Simulation summary

- Si(111) surface, reconstructed (2×2) with adatoms and rest atoms and initially bare, after adsorbing 7.8 HF per square nanometre, removal of one surface atom as SiF4(g), surface area of 1.53 nm² per cell: RPBE//r²SCAN+rVV10 (remark: not checked against measurements; a rebuilt layer, which a real surface needn't reach; an upper bound) lowest removal energy found among the sites, with any ligands supplied by the surface 0.56 eV
- diamond(111), with one H on each top C atom, after adsorbing 9.1 O per nm², removal of one surface atom as C(g), 0.88 nm² cell: r²SCAN+rVV10 (remark: not checked against measurements; an upper bound) lowest removal energy found among the sites, with any ligands supplied by the surface 12.18 eV
- 4H-SiC(000-1) with each top C singly capped by H, 6.1 H per nm² of which are replaced by Cl, removal of one surface atom as SiCl4(g), surface area of 0.98 nm² per cell: HSE06//r²SCAN+rVV10 (remark: not checked against measurements; an upper bound; on the hexagonally stacked one of this polytype's two terraces) lowest removal energy found among the sites, with any ligands supplied by the surface 2.89 eV